1. In in P4132: GAM density of electronic states g(E) within roughly 0.4 eV on either side of the Fermi level 0.420 states/eV per atom
2. RhBi$_4$ in P4/nbm, (110)-oriented surface, d$_{slab}$ = 13.3 Å: HSE06 WF 3.99 eV
3. Sc$_2$AgGa in Fm$\bar{3}$m, neutral Ga$_\text{Ag}$ center, 32-atom simulation cell: r2SCAN average outward displacement of the defect's nearest neighbors -0.035 Å, maximum host-atom displacement Δr$_{max}$ 0.054 Å
4. TaPd9Ga2 in I4/mmm: MACE-MPA-0 (machine-learned potential) volume per atom 15.3 A^3/atom
5. BaRh$_2$Zn in R3m: PBEsol elastic stiffness coefficient c$_{13}$ 15.39 GPa, elastic stiffness coefficient c$_{33}$ 112.6 GPa, elastic stiffness coefficient c$_{44}$ 6.60 GPa, isotropic Poisson ratio (VRH) 0.347
6. MgZn5O6 in Pm: DD-RSH-CAM calculated largest gap near E$_F$ 4.340 eV, calculated energy separation between the highest filled and lowest empty states 4.340 eV
7. GaBP$_2$ in Pmc2$_1$, Ge$_\text{Ga}$ center, 1 out of 8: SCAN+rVV10 (remark: doubtful: it includes the strain energy of another functional's geometry) substitution energy E$_{sub}$ 1.54 eV
8. Ag$_2$BiAlS$_4$ in Pmn2$_1$: r2SCAN calculated largest gap near E$_F$ 1.452 eV, calculated energy separation between the highest filled and lowest empty states 1.452 eV
9. zircon-type lutetium orthovanadate in I4$_1$/amd, Ru$_\text{V}$ center, 1 out of 6: HSE06 (remark: doubtful: it includes the strain energy of another functional's geometry) substitution energy E$_{sub}$ 7.54 eV
10. SrCaAg$_4$Ge$_2$S$_8$ in P222: PET-OMat-S (machine-learned potential) E$_{form}$ -0.72 eV per atom
11. Pb$_4$SnSSe$_4$ in R3m, As$_\text{S}$ center, 1 out of 4: PBEsol (remark: doubtful) substitution energy E$_{sub}$ 1.25 eV
12. Ni$_3$Te$_2$Se$_4$ in C2/m, (010)-oriented surface, d$_{slab}$ = 5.5 Å: HSE06 (remark: doubtful: it includes the strain energy of another functional's geometry) surface energy 0.51 J/m2
13. Ta3NbV2C6 in P4mm, neutral C vacancy (next to 1 Nb and 5 Ta), 48-atom cell, from the pure elements: SCAN+rVV10 (remark: doubtful: it includes the strain energy of another functional's geometry) formation energy 0.50 eV
14. Ag$_3$NO$_3$Se in R3c, Co$_\text{Ag}$ center, 1 out of 12: r2SCAN substitution energy E$_{sub}$ 0.20 eV
15. Hf2CoNiSi2Ge2 in Pm: r2SCAN a 5.535 Å, cell length b 3.784 Å, c lattice constant 6.232 Å, crystal density 9.517 g/cm3, ⟨d$_{NN}$⟩ 2.423 Å, avg. distance from Si to its 3 NNs 2.301 Å
16. WMnFeAl in F$\bar{4}$3m: PBEsol+SOC density of electronic states g(E) within roughly 0.2 eV on either side of the Fermi level 0.255 states/eV per atom